DFT results

| Formula | Symmetry | Theory | Perceptual lightness L* | a* (CIELAB colour) | CIE b* | Chroma C* |
|---|---|---|---|---|---|---|
| monoclinic Sc₆SbAs₅ | C2/m | r²SCAN | 71 | 0.00 | 1 | 1 |
| cubic dithorium tricarbide (Th₂C₃) | I-43d | r²SCAN | 74 | -2 | -7 | 7 |
| tetragonal Ca₂RhPtN | P4/mmm | r²SCAN | 82 | 1 | 8 | 8 |
| Sc4MgHf | P4/mmm | r²SCAN | 77 | -1 | 6 | 6 |
| Sr2Zn2Ge | C2/m | r²SCAN | 74 | -2 | 5 | 5 |
| orthorhombic Sc₃Mg₄Pd₄ | Immm | r²SCAN | 83 | -1 | 15 | 15 |
| tetragonal BaRu₄Ge₄ | I4/m | r²SCAN | 75 | 3 | 1 | 3 |
| Ti4AuAlC2 | P-6m2 | r²SCAN | 74 | -2 | 0.00 | 2 |